Simulation summary

Compound	Case	Method	Remark	Result
interstitial N2 in a-InGaZnO with In:Ga:Zn = 2:1:1	mean over sites beside voids	DD-PBE0 + transition-state theory with r2SCAN prefactors	a learned potential made the glass; not checked against measurements; a lower hop is often missed; one hop doesn't show how mobile it is	lg of the lowest-barrier N2 hop rate in s⁻¹ at 100 °C and charge 0 -12.7; lg of the lowest-barrier N2 hop rate in s⁻¹ at 250 °C and charge 0 -5.7; lg of the lowest-barrier N2 hop rate in s⁻¹ at 400 °C and charge 0 -1.8
GaN (10-10) surface, otherwise clean	reaction H2O(g) + Cl* → OH* + HCl(g) (exchange with a surface group; the molecule's H atom bonds to the surface group's Cl atom, and the rest of the molecule stays on the surface) at a surface Ga atom, neighbouring N capped by H, 1.32 nm² simulation cell	RPBE//r2SCAN+rVV10	not checked against measurements; no saddle was found	activation barrier relative to the adsorbed state 2.05 eV